Simulation summary

At the r2SCAN level, Hf5Si3 (space group P6_3/mcm) shows a G of 96 GPa and a Young modulus of 236 GPa. According to r2SCAN, Mg2Zr3N5 (201) (space group C2/m) has a vacuum work function of 2.3 eV. At the r2SCAN level, the (101) surface of NiCuZn2 (space group P4/mmm) (no spin) shows an E_surf of 1.7 J/m^2. At the r2SCAN level, Ti4GaC3Te (space group R3m) shows a bulk modulus K of 155 GPa. According to r2SCAN, TiSi8N12 (space group P2_1/m) has a bulk modulus K of 234 GPa. According to r2SCAN, Ni4Zn2AlGe (space group Pmmm) has an atomic volume of 12 Å^3/atom. At the HSE06 level, RaSn2O5 (space group P-1) shows a theoretical direct band gap of 3.67 eV, a theoretical band-gap energy (incl. SOC) of 3.62 eV, a crystallographic density Dx of 6.62 g/cm^3 and a formation energy ΔEcp relative to the most competing phases of 19 meV per atom. According to r2SCAN, Ca4La6IrPd39Al10 (space group Pmmm) (remark: the magnetic order is undecided) has a max. atomic moment of 0.29 μ_B, a μ0M of 0.01 T, a magnitude of the spin polarisation P at the Fermi energy of 12 % and an energy gain of the FM state over the most stable alternative spin configuration of -1 meV per magnetic atom. According to r2SCAN, La4Be63Si4 (space group P-6) has an atomic volume of 10 Å^3/atom. At the r2SCAN level, Re3OsAl4Si4 (space group P4mm) shows a theoretical band gap of 0.0 eV. According to r2SCAN, LiMgBN2 (space group I-4m2) has a bulk modulus K of 87 GPa. According to r2SCAN+rVV10, PbTiO4 (space group P21/c) has a net magnetic moment μ of 0.0 μ_B/atom. According to r2SCAN+rVV10, Rb3Ca2F7 (space group I4/mmm) has a theoretical direct band gap of 6.97 eV. At the r2SCAN+rVV10 level, IrIn31Sb32 (space group Cm) shows an atomic volume of 34 Å^3/atom. At the HSE06 level, Ba12Sr4Ca7Mo8O45(BO3) (space group Cm) (remark: the magnetic order is undecided) shows a net magnetic moment μ of 0.0 μ_B/atom. According to HSE06, Ag4PbHgZn4(AsO4)6 (space group C2) has a theoretical direct band gap of 1.02 eV and a theoretical band-gap energy (incl. SOC) of 0.93 eV. According to r2SCAN, InGaO3 (space group R-3) has a formation energy of -1.9 eV atom⁻¹. According to r2SCAN+rVV10, K5Tl3O (space group Immm) has a net magnetic moment μ of 0.0 μ_B/atom. At the r2SCAN+U level, TaVO4 (space group I4_1md) shows a net magnetic moment μ of 0.3 μ_B/atom. At the r2SCAN level, La2PS (10-17) (space group R-3m) shows a vacuum work function of 2.7 eV. According to r2SCAN+rVV10, CdSc2SeS3 (01-12) (space group R-3m) has an E_surf of 0.8 J/m^2. At the r2SCAN level, Ca4Pt7Ga6 (space group Im-3m) shows a net magnetic moment μ of 0.0 μ_B/atom. At the HSE06 level, Li3NbO4 (space group I-42m) shows a net magnetic moment μ of 0.0 μ_B/atom. According to r2SCAN, the (101) surface of Sm2BeGa2O7 (space group P-421m) has an E_surf of 1.2 J/m^2.